Compound	Symmetry	Case	Functional	Remark	Surface energy [J/m2]
SeSn3Zr5	P63/mcm	(11-22) facet	r2SCAN	-	1.31
CF2GdKO3	Fddd	(031) facet	r2SCAN	-	0.47
AsO3Sc	P21/m	(100) facet	r2SCAN	-	0.06
Cu2Si2Sr	I4/mmm	(112) facet	r2SCAN	-	1.04
CaBe8Cd7Sn16P32	P-4	(210) surface	r2SCAN	may be polar	0.83
Cd2GaLiTe4	I-4	(102) facet	r2SCAN+rVV10	-	0.41
Ti3H2	Immm	(013) surface	r2SCAN	-	1.76
Al2SnTe	I-42d	(102) facet	r2SCAN	-	0.60
AuSi	Pnma	(311) surface	r2SCAN+rVV10	-	0.99
Cs3CuS2	R-3c	(10-10) facet	r2SCAN+rVV10	-	0.35
Cr3O8Zn3	R-3m	(02-21) facet	r2SCAN+rVV10	-	1.70
CaFe2O4-type CaGa2O4	-	(101) facet	r2SCAN+rVV10	-	1.63
O6PdV2	P-1	(100) facet	r2SCAN	-	0.68
L12 Cu3Pd	-	(100) facet	r2SCAN	-	1.75
HfIrV	Cmcm	(101) facet	r2SCAN	-	2.68
YRhSn	P-62m	(20-21) surface	r2SCAN	-	1.29